Calculated properties

La<sub>3</sub>FeC<sub>3</sub> in Cmcm, #63
functional: r2SCAN
remark: doubtful
energy of formation: -0.19 eV/atom

Nd<sub>2</sub>BiSb<sub>3</sub>O<sub>8</sub>I<sub>2</sub> in I4mm, #107
functional: PBEsol
energy of formation: -2.00 eV/atom

Ti2Ta2Co3RuAl8 in Fmm2
functional: r2SCAN
energy of formation: -0.32 eV/atom

Al<sub>3</sub>InAsSb<sub>3</sub> in Cm, #8
functional: r2SCAN
energy of formation: -0.32 eV/atom

FrScSe<sub>2</sub> in P6<sub>3</sub>/mmc, #194
functional: vdW-DF2
remark: doubtful: it includes the strain energy of another functional's geometry
energy of formation: -1.56 eV/atom

Mg<sub>4</sub>ScSe<sub>5</sub> in I4/mmm, #139
functional: HSE06
remark: doubtful: it includes the strain energy of another functional's geometry
energy of formation: -1.44 eV/atom

Sc<sub>4</sub>CoSb in C2/c, #15
functional: r2SCAN
energy of formation: -0.53 eV/atom

SrO<sub>3</sub> in Aea2, #41
functional: r2SCAN
energy of formation: -1.51 eV/atom

La6Pt4NiAuIn6 in P-62m
functional: HSE06
energy of formation: -1.00 eV/atom

ZrSnTe4 in Imma
functional: OFR2
remark: doubtful: it includes the strain energy of another functional's geometry
energy of formation: -0.51 eV/atom

Ca<sub>2</sub>PdIn in P4/mmm, #123
functional: HSE06
remark: doubtful: it includes the strain energy of another functional's geometry
energy of formation: -0.60 eV/atom

Co3Pt4Cu in P4/mmm
functional: HSE06
remark: doubtful: it includes the strain energy of another functional's geometry
energy of formation: -0.40 eV/atom

TaSn<sub>2</sub>PtSe<sub>8</sub> in P3m1, #156
functional: r²SCAN+rVV10
energy of formation: -0.53 eV/atom

TlIn<sub>3</sub>Ga<sub>4</sub>C<sub>6</sub> in Pm, #6
functional: r2SCAN
energy of formation: 0.81 eV/atom

Ti<sub>2</sub>Co<sub>7</sub> in Fmmm, #69
functional: PBEsol
energy of formation: -0.20 eV/atom

BaSr<sub>3</sub>Ir<sub>2</sub>O<sub>8</sub> in Amm2, #38
functional: SevenNet-l3i5 (machine-learned potential)
energy of formation: -1.90 eV/atom